Simulation summary

Formula & Symmetry & System & Functional & Substitution energy [eV] \\
\hline
Pb₂TiSnO₆ & P4mm & Bi substitutional on Sn (BiSn), 1 in every 4 substituted & GGA-PBE & 2.25 \\